formula, space group, system, method, remark, electron band mass [mₑ]
Zn2HgS2Se, Cm, -, PBE, -, 0.08
Ba2ZrSnO6, Fm-3m, -, WC, -, 0.44
ZnSn3O4, P4mm, under 4.5 GPa, LDA, -, 0.44
LiBiSCl2, Cmcm, -, r2SCAN, -, 0.41
InAl3P2As2, Pm, -, LDA, -, 0.33
ScYO3, R3c, uniaxial strain ε = -2.25% along [0001], r2SCAN, -, 1.05
Li2Nb4O11, C2/m, -, PBE+D3(BJ), doubtful, 1.34
Ba3ZrHf2O9, P4/mmm, +0.5% equibiaxial strain in (001), PBEsol, -, 0.51
ScAlO3, R32, -1.2% uniaxial strain along [0001], optB88-vdW, doubtful, 1.90
In2GaAlN4, Pm, uniaxial strain ε = +2% along [010], LDA, -, 0.13
GaAlP2, R3m, -1.5% uniaxial strain along [1-100], GLLB-SC, -, 0.32
BiSbSe2Te, R3m, -, LDA, doubtful: the gap is so narrow that the bands may be inverted, 0.11